crystal  symmetry  theory  result
monoclinic Na3In2CoO6  C2/m, no. 12  DFT-PBEsol  Co–neighbour distance averaged over the 6 closest atoms 1.969 Å; In–neighbour distance averaged over the 6 closest atoms 2.195 Å
monoclinic Co3ZnF8  P2/m, no. 10  DFT-PBE  Co–neighbour distance averaged over the 6 closest atoms 2.064 Å
orthorhombic GdCoNi4  Cmmm, no. 65  DFT-PBEsol  Co–neighbour distance averaged over the 6 closest atoms 2.381 Å